First-principles data

Compound; Theory; Remark; Reaction energy relative to isolated adsorbed species, without coadsorbate interactions [eV]
the reaction CH3C(O)O* → CH2C(O)O* + H* on Ru(0001); r2SCAN+rVV10//rev-vdW-DF2; not checked against measurements; -0.09
SiH₂F₂* → SiH₂F* + F* on Mo(321); rev-vdW-DF2; not checked against measurements; -1.13